Simulation summary

| Formula | Space group | Method | Plasma frequency ωp of the free electrons [eV] |
|---|---|---|---|
| rhombohedral Sc2GeTe | R-3m | r2SCAN, from the optical spectrum | 2.17 |